{"formula": "wurtzite ZnSe", "sg": "P6₃mc", "case": "-2.25% uniaxial strain along [1-100]", "xc": "Stillinger-Weber (force field)", "E_strained − E_unstrained [meV/atom]": 2.598, "σ (uniaxial, tension positive) [GPa]": -1.611}
{"formula": "SrCaAu2Ga2", "sg": "P-3m1", "case": "-2% uniaxial strain along [0001]", "xc": "DFT (r2SCAN)", "E_strained − E_unstrained [meV/atom]": 1.285, "σ (uniaxial, tension positive) [GPa]": -0.732}
{"formula": "In₂GaS", "sg": "Cmcm", "case": "-2% biaxial strain in the (010) plane", "xc": "DFT-PBEsol", "remark": "doubtful", "E_strained − E_unstrained [meV/atom]": 5.587}
{"formula": "rocksalt YN", "sg": "Fm-3m", "case": "-1% biaxial strain in the (111) plane", "xc": "DFT-PBEsol", "E_strained − E_unstrained [meV/atom]": 3.657, "mean in-plane stress σ_∥ (positive = tensile) [GPa]": -3.949}
{"formula": "Mg2SnSiN4", "sg": "I-4", "case": "+2% uniaxial strain along [001], other dimensions held", "xc": "DFT-PBEsol", "E_strained − E_unstrained [meV/atom]": 2.662, "σ (uniaxial, tension positive) [GPa]": 3.687}
{"formula": "Y2CuAgSe4", "sg": "Pm", "case": "+2.4% biaxial strain in the (001) plane", "xc": "MACE-MPA-0 (machine-learned potential)", "E_strained − E_unstrained [meV/atom]": 8.376, "mean in-plane stress σ_∥ (positive = tensile) [GPa]": 2.137}
{"formula": "Ge₆SnTe₈", "sg": "R-3", "case": "+0.75% shear strain between [11-20] and [0001]", "xc": "rev-vdW-DF2", "E_strained − E_unstrained [meV/atom]": 0.030, "shearing stress [GPa]": 0.042}
{"formula": "MnFe₅Pd₂", "sg": "Pmmm", "case": "+2% biaxial strain in the (001) plane", "xc": "SevenNet-0 (machine-learned potential)", "remark": "doubtful: it relaxed to a cell whose proportions differ from the given one's by over 8%", "E_strained − E_unstrained [meV/atom]": 3.730, "mean in-plane stress σ_∥ (positive = tensile) [GPa]": 2.229}
{"formula": "Chevrel-phase Mo₃S₄", "case": "-2.25% uniaxial strain along [1-100], other dimensions held", "xc": "non-SCC DFTB+LJ (tight binding)", "remark": "doubtful: it relaxed to a cell whose proportions differ from the given one's by over 8%", "E_strained − E_unstrained [meV/atom]": 6.615, "σ (uniaxial, tension positive) [GPa]": -4.280}
{"formula": "In₂GaBNP₃", "sg": "P1", "case": "+2% biaxial strain in the (010) plane", "xc": "SevenNet-0+D3(BJ) (machine-learned potential)", "E_strained − E_unstrained [meV/atom]": 4.899, "mean in-plane stress σ_∥ (positive = tensile) [GPa]": 2.267}
{"formula": "CaIrO₃", "sg": "P6₃22", "case": "+1.5% biaxial strain in the (0001) plane", "xc": "DFT (r2SCAN)", "remark": "doubtful", "E_strained − E_unstrained [meV/atom]": 3.644}
{"formula": "BaCaTi₂O₆", "sg": "Amm2", "case": "+3% biaxial strain in the (010) plane, other dimensions held", "xc": "rigid-ion Morse (force field)", "remark": "doubtful", "E_strained − E_unstrained [meV/atom]": 25.37, "mean in-plane stress σ_∥ (positive = tensile) [GPa]": 10.40}
{"formula": "post-perovskite Fe₂O₃", "case": "-1.2% biaxial strain in the (010) plane", "xc": "PET-OMat-S (machine-learned potential)", "E_strained − E_unstrained [meV/atom]": 3.139, "mean in-plane stress σ_∥ (positive = tensile) [GPa]": -4.360}
{"formula": "Co₄Ga₃Sn", "sg": "P4/mmm", "case": "-1.5% uniaxial strain along [100]", "xc": "PET-OMAD-S (machine-learned potential)", "E_strained − E_unstrained [meV/atom]": 1.376, "σ (uniaxial, tension positive) [GPa]": -2.557}
{"formula": "RbUO₃Cl", "sg": "P2₁/m", "case": "+2% uniaxial strain along [100]", "xc": "r2SCAN+SOC", "E_strained − E_unstrained [meV/atom]": 1.128, "σ (uniaxial, tension positive) [GPa]": 0.839}
{"formula": "Pb₂SSe", "case": "free-standing 2D crystal, -1.6% biaxial strain in its plane", "xc": "DFT-PBEsol", "E_strained − E_unstrained [meV/atom]": 6.470, "average in-plane stress (tensile positive) [N/m]": -1.453}